AuNaGe (Pnma), spin-orbit: if heavy
functional: the Boltzmann equation for a metal (r2SCAN, scaled by Ziman's formula, with PBEsol's spin-orbit correction)
phonon-limited resistivity at 77 K by Ziman's formula in r2SCAN, with any correction for spin-orbit coupling: 5.55 μΩ cm